Be1 P4 Si2 Zn1 in Ama2 by PBEsol -> formation energy -0.3 eV/atom
Cd2Zn2STe3 in Amm2, Se substituting for Te (site 2 of 2), 1 in 12 by r²SCAN -> computed widest gap near the Fermi level 0.876 eV, computed gap between filled and empty levels 0.876 eV
Ge7 S2 Se4 Sn1 Te2 in I4mm by r2SCANh (remark: doubtful: it includes the strain energy of another functional's geometry) -> energy of mixing from Sn4SSe2Te and Ge4SSe2Te in the P4mm structure -3.146 meV/atom
Ir6 Ti5 Zn1 in Immm by HSE06 (remark: doubtful: it includes the strain energy of another functional's geometry) -> formation energy -1.0 eV/atom
Ag4 Ba3 Sn2 in C2/m, (010)-oriented surface, 7.2 Å slab by HISS (remark: doubtful: it includes the strain energy of another functional's geometry) -> surface energy 0.7 J/m2
Co1 Ir6 Ru5 in Immm by optPBE-vdW -> density of states within about 0.4 eV of the Fermi level 1.038 states/eV per atom, spin polarisation near the Fermi level -2.74 %, largest spin moment on one atom 0.848 μB
N6 O1 P4 in Pnnm, Ge_{P} (next to 4 N), substitution level 1/16 by MS1 -> net spin moment of the cell 0.999 μB, largest spin moment on one atom 0.198 μB
Ca3 Zn4 in Immm by PBEsol -> volume 23 Å³/atom
As1 Ga2 N1 in R3m, neutral V_{As}, 28 atoms per supercell by LDA -> density of states within about 0.4 eV of the Fermi level 0.101 states/eV per atom
Co8 Ir1 in I4/mmm, (001)-oriented surface, 7.0 Å slab by HSE06 (remark: doubtful: the cells may be in different spin or electronic states, so their differences needn't come from the stated change) -> work function 4.2 eV
P1 S4 V1 in C2/m, free-standing 2D crystal, 2-layer by r2SCAN+D3(BJ) -> computed band gap 0.0 eV
Hf2 N2 Nb1 Ta1 in P4mm by optB88-vdW -> density of states within about 0.4 eV of the Fermi level 0.476 states/eV per atom
C4 Ge3 Si5 Sn2 in Cm by r²SCAN -> density of states within about 0.4 eV of the Fermi level 0.101 states/eV per atom, shear modulus (Hill average) 75.04 GPa, Young's modulus (Hill average) 186.3 GPa, Poisson's ratio (Hill average) 0.241, Vickers hardness (empirical estimate) 11.33 GPa
Ga2 In2 Se3 Te1 in Pm, free-standing 2D crystal, 1L by r2SCAN+D3(BJ) -> formation energy -0.5 eV/atom
F1 Nb1 O3 Rb2 in I4mm, (100)-oriented surface, 10.0 Å slab by r²SCAN -> computed band gap 0.8 eV
Cd3 Mg1 Se4 in P-43m by LDA -> volume 27 Å³/atom
Al7 As3 P4 in P1, neutral V_{P} (site 2 of 2), 28 atoms per supercell by LDA (remark: doubtful: the moment doesn't fit the electron count, so bands are partly filled on this k-mesh) -> net spin moment of the cell 0.730 μB, largest spin moment on one atom 0.040 μB
β-sodium azide, C_{N} (4-fold site), substitution level 1/39 by r²SCAN -> substitution energy 2.8 eV
nickel monoselenide (NiSe), (0001) slab, t ≈ 8 Å, outermost Se atoms replaced with S by HSE06 -> work function 5.5 eV
mullite-type Bi2Al4O9, As_{O} (site 3 of 4), substitution level 1/18 by PBEsol -> substitution energy 7.6 eV
Co4 Nb1 Zr1 in F-43m, neutral V_{Co}, 24-atom supercell, elemental reference states by r²SCAN -> formation energy 2.2 eV
LaIrSbO in P4/nmm by vdW-DF-C09 -> density of states within about 0.2 eV of the Fermi level 0.333 states/eV per atom
Au1 Pd3 Sb6 Sn2 in R-3 by r2SCAN+rVV10+SOC -> density of states within about 0.4 eV of the Fermi level 0.417 states/eV per atom
Ba3 Ga2 Ge2 in Immm, (010)-oriented surface, 10.0 Å slab by PBEsol -> computed band gap 0.0 eV